- gas-phase reaction Se(CF3)Cl → SeCl + CF3: PBE0-D3(BJ) Se-C bond distance to the departing ligand in the reactant complex 1.968 Å, total Mayer-Wiberg bond order to the leaving ligand 0.92, relaxed force constant (1/compliance constant) of the scissile bond 238 N/m, net Bader charge on the leaving group in the reactant -0.18 e, unrelaxed electronic dissociation energy 258 kJ mol⁻¹
- gas-phase reaction SeMe(tBu) → SeMe + tBu: PBE0-D3(BJ) Se-C bond distance to the departing ligand in the reactant complex 1.982 Å, total Mayer-Wiberg bond order to the leaving ligand 0.93, relaxed force constant (1/compliance constant) of the scissile bond 215 N/m, net Bader charge on the leaving group in the reactant -0.03 e, unrelaxed electronic dissociation energy 286 kJ mol⁻¹